Simulation summary

Within GGA-PBEsol, a neutral vacancy on the La sublattice (VLa) in La$_2$Zn$_3$GaGe$_4$ [P-4m2, No. 115] (30-atom host supercell) is found to have a density of states within about 0.4 eV of the Fermi level of 0.307 states/eV per atom.
Within optB88-vdW, Ta$_2$Nb$_9$ [C2/m, No. 12] is found to have a density of states within about 0.4 eV of the Fermi level of 1.427 states/eV per atom.
Within r2SCAN+SOC, a neutral Ta-on-Nb antisite (site 1 of 5) in TaNb7AsP7 [P2] (32-atom cell) is found to have a density of states within about 0.4 eV of the Fermi level of 0.218 states/eV per atom.
GeSi$_{11}$C$_2$ [Cm, No. 8] was studied in r²SCAN, where its density of states within about 0.4 eV of the Fermi level equals 0.041 states/eV per atom.
Within HSE06, a neutral Sn vacancy (9-fold site) in SrPdSn3 [I4mm] (25-atom cell) is found to have a density of states within about 0.4 eV of the Fermi level of 0.318 states/eV per atom.
Within HSE06, a neutral Ge-on-Si antisite (site 3 of 5) in Sn2Si5C2Ge5 [P1] (28-atom cell) is found to have a density of states within about 0.4 eV of the Fermi level of 0.086 states/eV per atom.
Within GGA-PBEsol, a neutral H interstitial in NiAuIn4 [P4/mmm] (24-atom cell) is found to have a density of states within about 0.4 eV of the Fermi level of 0.361 states/eV per atom.
Within GGA-PBEsol, V3AlN [Cmcm] is found to have a density of states within about 0.4 eV of the Fermi level of 0.814 states/eV per atom, a shear modulus (Hill average) of 88.10 GPa, a Young's modulus (Hill average) of 229.0 GPa, a Poisson's ratio (Hill average) of 0.299, a longitudinal speed of sound in a polycrystal of 7.503 km/s and a transverse speed of sound in a polycrystal of 4.014 km/s.
CoNiAl$_6$ [R3m, No. 160] was studied in r²SCAN, where its density of states within about 0.4 eV of the Fermi level equals 0.522 states/eV per atom, its spin polarisation near the Fermi level equals -27.58 % and its largest spin moment on one atom equals 1.684 μB.
Within r²SCAN, a neutral vacancy on the Mo sublattice ($\mathrm{v_{Mo}}$) (site 3 of 3) in V$_3$Mo$_5$N$_8$ [P-3m1, No. 164] (32-atom host supercell) is found to have a density of states within about 0.4 eV of the Fermi level of 0.465 states/eV per atom.
Hf$_2$Zr$_5$C$_7$ [R-3m, No. 166] was studied in rev-vdW-DF2, where its density of states within about 0.4 eV of the Fermi level equals 0.157 states/eV per atom.
Within HSE06, a neutral Te-on-Mo antisite (site 1 of 3) in TaMo3Se6Te2 [Cm] (24-atom cell) (remark: doubtful: the average over energy may be far from the value at the Fermi level itself, and can even change the other way) is found to have a density of states within about 0.4 eV of the Fermi level of 0.123 states/eV per atom.
LaCe$_3$Pt$_{16}$In$_4$ [P-43m, No. 215] was studied in HSE06, where its density of states within about 0.4 eV of the Fermi level equals 0.554 states/eV per atom.
Within HSE06, ScHfBi [P4/nmm] is found to have a density of states within about 0.4 eV of the Fermi level of 0.582 states/eV per atom.
Within MS-PBEl, Ca$_2$BiSb$_2$ [C2/m, No. 12] is found to have a density of states within about 0.4 eV of the Fermi level of 0.410 states/eV per atom.
Ba$_2$Mg$_4$In$_3$Ga [C222, No. 21] was studied in HSE06, where its density of states within about 0.4 eV of the Fermi level equals 0.537 states/eV per atom.
A W substitutional on Au (WAu) in A15 Ti$_3$Au (site fraction 1/8) was studied in r²SCAN, where its density of states within about 0.4 eV of the Fermi level equals 1.134 states/eV per atom.
Zn substituting for Al in Ti3AlC [Pm-3m] (1 in 8) was studied in GGA-PBEsol, where its density of states within about 0.4 eV of the Fermi level equals 0.633 states/eV per atom.
NbTe$_5$ [Cmcm, No. 63] was studied in HSE06+D3(BJ), where its density of states within about 0.4 eV of the Fermi level equals 0.379 states/eV per atom.
Within GGA-PBEsol, Zr$_6$BI$_{12}$ [R-3, No. 148] is found to have a density of states within about 0.4 eV of the Fermi level of 0.167 states/eV per atom.
A Ta substitutional on Rh (TaRh) in CsCl-type RhIn (dopant: Ta, 12.5%) was studied in HSE06, where its density of states within about 0.4 eV of the Fermi level equals 0.436 states/eV per atom.
Nb2VN3 [R32] was studied in vdW-DF-cx, where its density of states within about 0.4 eV of the Fermi level equals 0.193 states/eV per atom.
SrCa$_3$Pt$_2$Pd [R3m, No. 160] was studied in SOGGA11, where its density of states within about 0.4 eV of the Fermi level equals 0.355 states/eV per atom and its energy of mixing from Ca4Pt2Pd and Sr4Pt2Pd in the R-3m structure equals 0.181 meV/atom.
A Tl substitutional on Ga (TlGa) in Mg$_6$ZnGa [I4/mmm, No. 139] (site fraction 1/5) was studied in HSE06 (remark: doubtful), where its density of states within about 0.4 eV of the Fermi level equals 0.334 states/eV per atom.
Within HSE06, NiZn6 [Cmcm] is found to have a density of states within about 0.4 eV of the Fermi level of 0.214 states/eV per atom.
A neutral vacancy on the Pd sublattice (VPd) (5-fold site) in Ba$_2$Pd$_3$Ga$_4$Sn [C222, No. 21] (30-atom host supercell) was studied in vdW-DF2, where its density of states within about 0.4 eV of the Fermi level equals 0.536 states/eV per atom.
A neutral vacancy on the Rh sublattice (VRh) in CaRhCu$_4$ [F-43m, No. 216] (24-atom host supercell) was studied in HSE06, where its density of states within about 0.4 eV of the Fermi level equals 0.304 states/eV per atom.
Within GGA-PBEsol, Mg$_2$Zr$_4$In$_9$Pb [P1, No. 1] (widely separated impurity pair) is found to have a density of states within about 0.4 eV of the Fermi level of 0.491 states/eV per atom and an interaction energy of the pair (negative for attraction) of -0.069 eV.
A neutral vacancy on the Mg sublattice (VMg) (11-fold site) in Mg$_4$Au$_2$Sn [R-3m, No. 166] (28-atom host supercell) was studied in r2SCAN+SOC, where its density of states within about 0.4 eV of the Fermi level equals 0.335 states/eV per atom.
Within r2SCAN+SOC, a neutral vacancy on the Zn sublattice (VZn) (site 1 of 2) in MgAgZn$_2$ [I-4m2, No. 119] (32-atom host supercell) (remark: doubtful) is found to have a density of states within about 0.4 eV of the Fermi level of 0.248 states/eV per atom.
Within rVV10, O substituting for S in 1T-TaS2 [P-3m1] (5.56% O) (remark: doubtful: the cells may differ in a second way, such as a distortion that only some of them made, so their differences needn't come from the stated change) is found to have a density of states within about 0.4 eV of the Fermi level of 0.419 states/eV per atom.
Within HISS, a neutral Mn vacancy in MgMnSn4 [Fmmm] (24-atom cell) is found to have a density of states within about 0.4 eV of the Fermi level of 0.410 states/eV per atom, a spin polarisation near the Fermi level of -2.82 %, a net spin moment of the cell of 3.587 μB and a largest spin moment on one atom of 4.268 μB.